Computed values

compound	case	method	remark	result
Ir(CH2CHCHCH2)Cp adsorbed on Ir(211) precovered with 7.7 O per nm²	slab cell with a surface area of 1.82 nm²	rev-vdW-DF2	-	sum of net atomic Bader charges over the adsorbate 0.59 e; work function shift upon adsorption -1.66 eV; highest harmonic wavenumber of the adsorbate 3168 cm⁻¹
Ru(acac)2(CO)2 adsorbed on Ru(10-15) precovered with 5.9 CO per nm²	1.69 nm² cell, acac: acetylacetonate	rev-vdW-DF2	-	sum of net atomic Bader charges over the adsorbate -0.35 e; work function shift upon adsorption -1.73 eV; highest harmonic wavenumber of the adsorbate 3110 cm⁻¹
SiH3N(CH3)2 adsorbate on Si-terminated NbSi2(10-12) bearing 16.9 Nb atoms nm⁻²	slab cell with a surface area of 1.53 nm²	rev-vdW-DF2	the surface itself rearranges; the layer rearranges into a lower form than its reference; an adsorbed state may be short-lived; it may split as it lands; the layer is metastable	sum of net atomic Bader charges over the adsorbate -0.92 e; work function shift upon adsorption -0.27 eV; highest harmonic wavenumber of the adsorbate 3028 cm⁻¹
CH3CCHC(CH3)O adsorbed on the Al/Ru-terminated RuAl(110) surface	-	rev-vdW-DF2	-	sum of net atomic Bader charges over the adsorbate -1.23 e; adsorbate-induced work function change, one adsorbate per 1.01 nm² -0.67 eV; highest harmonic wavenumber of the adsorbate 3033 cm⁻¹
Al(CH3)2/Al3Sc(111) adsorption system (Al/Sc-terminated, 8.6 CH3/nm² preadsorbed)	slab cell with a surface area of 1.16 nm²	rev-vdW-DF2	-	sum of net atomic Bader charges over the adsorbate -0.01 e; work function shift upon adsorption 0.13 eV; highest harmonic wavenumber of the adsorbate 3040 cm⁻¹
SiH2Cl2 adsorbed on Si-terminated MnP-type RhSi(011) (axes b < a < c) precovered with 8.8 Cl per nm²	1.58 nm² cell	rev-vdW-DF2	-	sum of net atomic Bader charges over the adsorbate 0.01 e; work function shift upon adsorption 0.15 eV; highest harmonic wavenumber of the adsorbate 2221 cm⁻¹